tetragonal As₂SSeSi₄Zr₄ (#129) was studied in DFT-r2SCAN, where its formation energy equals -1.1 eV per atom. tetragonal BiOY (#129) was studied in r2SCAN+rVV10, where its formation energy equals -2.4 eV per atom. trigonal GaIn₃Pd₄ (#144) was studied in DFT-r2SCAN, where its formation energy equals -0.6 eV per atom. Within r2SCAN+rVV10, Na2SiAs2 (Ibam) is found to have a formation energy of -0.5 eV per atom.